DFT results

formula	space group	method	remark	magnetic moment per atom [Bohr magnetons per atom]
CsHg2Tl9	I41/amd	DFT (r2SCAN)	-	0.00
rhombohedral Ga6As	R-3m	DFT (r2SCAN)	-	0.00
monoclinic CuZnGaTe3	Cm	DFT (r2SCAN)	-	0.00
tetragonal InSnBi	I4mm	r2SCAN+rVV10	-	0.00
orthorhombic Sc3As2Se	Pmmn	DFT (r2SCAN)	-	0.00
orthorhombic LiInSiO4	Pnma	hybrid DFT (HSE06)	-	0.00
orthorhombic NbTe5	Cmcm	r2SCAN+D4	-	0.00
stannite Cu2ZnSnS4	-	DFT (r2SCAN)	-	0.00
orthorhombic PdPt4	Immm	DFT (PBEsol)	-	0.00
cubic La3Ga5O12	Ia-3d	r2SCANh	-	0.00
triclinic RbMn6O12	P-1	DFT (r2SCAN)	the magnetic order is undecided	0.21
Mo3Te4	R-3	DFT (r2SCAN)	-	0.00
monoclinic PTeSe3	P2_1/m	r2SCAN+rVV10	-	0.00
triclinic P4O7S	P-1	r2SCAN+rVV10	-	0.00
tetragonal Al2BiSb	I-42d	HSE06+D3	-	0.00
cubic SnSe2	Pa-3	DFT (r2SCAN)	-	0.00
hexagonal Ca3GaN3	P6_3/m	hybrid DFT (HSE06)	-	0.00
cubic PmMgIn2	Fm-3m	r2SCAN+rVV10	4f moments left out	0.00
trigonal Mg2InN	P-3m1	DFT (r2SCAN)	-	0.00
sudburyite (PdSb)	P6_3/mmc	DFT (r2SCAN)	-	0.00
orthorhombic La2SnO	Cmcm	hybrid DFT (HSE06)	-	0.00
tetragonal AgCuHgSnTe4	I-4	hybrid DFT (HSE06)	-	0.00
monoclinic Co2GeAs	P2_1/c	DFT (r2SCAN)	-	0.00
monoclinic Ba2Cu(AsO4)2	C2/m	r2SCAN+U	-	0.00